monoclinic InTaO4 (11-1) covered by hexagonal ZnS (10-10) [4H polytype] / r2SCAN+rVV10 with HSE06 band edges / valence offset (film less substrate) 2.03 eV / conduction offset (film less substrate) 0.112 eV
P42/mnm TiO2(110) on F-43m YPtSb(110) / r2SCAN+rVV10 with HSE06 band edges / valence offset (film less substrate) -3.09 eV / conduction offset (film less substrate) -0.360 eV
film of cubic TiN (100) on trigonal BaSb2O6 (11-20) / r2SCAN+rVV10 (remark: this method failed a lab check: work of separation) / work of separation 2.30 J/m²
P-3m1 MgCl2(0001) on Immm Rb2PtS2(011), fit 2 / r2SCAN+rVV10 with HSE06 band edges / valence offset (film less substrate) -5.60 eV / conduction offset (film less substrate) -1.01 eV
film of orthorhombic Sb2S3 (100) on cubic KBr (110) / r2SCAN+rVV10 / work of separation 0.237 J/m² / shortest distance across 3.05 Å / interface dipole 0.628 eV
cubic RbH (110) covered by cubic Y2Ti2O7 (110) / r2SCAN+rVV10 with HSE06 band edges / valence offset (film less substrate) -2.87 eV / conduction offset (film less substrate) -2.27 eV
1L-TeO2/1L-HfNCl / r2SCAN+rVV10 with HSE06 band edges / electron barrier from the lower sheet into the upper 1.16 eV
NaCl-type NaH (100) covered by cubic Rb2O (100) / r2SCAN+rVV10 with HSE06 band edges / valence offset (film less substrate) 2.69 eV / conduction offset (film less substrate) 0.542 eV
film of orthorhombic YAlO3 (100) on orthorhombic ScAlO3 (001) / r2SCAN+rVV10 / work of separation 3.52 J/m² / shortest distance across 1.87 Å / interface dipole -0.186 eV
film of cubic Ir (100) on orthorhombic YGe (111) / r2SCAN+rVV10 / work of separation 3.99 J/m² / shortest distance across 2.41 Å / contact potential 2.01 eV
film of tetragonal Ca4Sb2O (001) on cubic CsPbF3 (100), fit 3 / r2SCAN+rVV10 / work of separation 0.712 J/m² / shortest distance across 2.18 Å / interface dipole 0.643 eV
film of hexagonal Ti (10-11) on cubic BaO (100) / r2SCAN+rVV10 (remark: this method failed a lab check: work of separation) / work of separation 1.90 J/m²
film of body-centered tetragonal In (101) on antifluorite K2Te (111) / r2SCAN+rVV10 / shortest distance across 3.31 Å / interface dipole 1.99 eV
film of cubic NbC (100) on rock-salt MgO (100), fit 2 / r2SCAN+rVV10 / shortest distance across 2.50 Å / interface dipole 1.04 eV
orthorhombic ScAlN2 (100) [wurtzite (11-20)] covered by γ-Li3PO4 (100) / r2SCAN+rVV10 with HSE06 band edges / valence offset (film less substrate) -1.88 eV / conduction offset (film less substrate) 1.88 eV
Fm-3m Ag(111) on Fm-3m Rb2S(111) / r2SCAN+rVV10 / shortest distance across 3.28 Å / interface dipole 1.73 eV
1L-SnSe/1L-MgAl2S4 / r2SCAN+rVV10 with HSE06 band edges (remark: this method failed a lab check: barrier for holes) / hole barrier from the lower sheet into the upper -1.31 eV
film of tetragonal WSi2 (110) on cubic Ge (111) / r2SCAN+rVV10 (remark: this method failed a lab check: work of separation) / work of separation 2.22 J/m²
film of monoclinic Pd7Se2 (001) on fluorite-type HgF2 (100) / r2SCAN+rVV10 (remark: this method failed a lab check: work of separation) / work of separation 1.57 J/m²
AlNi4Th in Cmmm / r2SCAN / volume 14.4 Å³/atom
hexagonal MnTe (10-10) covered by cubic SnTe (100) / r2SCAN+rVV10 with HSE06 band edges / valence offset (film less substrate) 0.973 eV / conduction offset (film less substrate) 0.163 eV
film of cubic CaO (100) on trigonal La2O3 (0001) / r2SCAN+rVV10 / work of separation 0.948 J/m² / shortest distance across 2.35 Å / interface dipole -0.722 eV
Rh (001)/α-cristobalite-structured SiO2 (001) / r2SCAN+rVV10 / spacing 1.52 Å
film of cubic YH2 (111) on trigonal MgCl2 (0001) / r2SCAN+rVV10 (remark: this method failed a lab check: work of separation) / work of separation 0.314 J/m²